Computed values

## fluorine-terminated m-HfO$_2$(001) with a bridging F density of 7.6 nm⁻², surface Hf atom (bonded to 4 O and 2 F, and to F of the adsorbate; 1.0 Å below the adsorbate-free surface's top heavy atom) beside reacted ClF3 (split into ClF2 (on O) and F (on Hf)), adsorbed at a surface density of 0.95 × 10¹⁴ per cm²
HSE06 ΔSCF on r2SCAN+rVV10 geometries results
remark: its lab check passed, but had no case like this; one of several forms of this termination; the surface is metastable, as it has a lower form; its calibration, in a metal, may not carry over; other products may be lower; less sure for a transition metal in a compound
Hf 4f7/2 BE (vs. E$_{vac}$ of the adsorbate-free surface, one-point calibration to experiment): 23.00 eV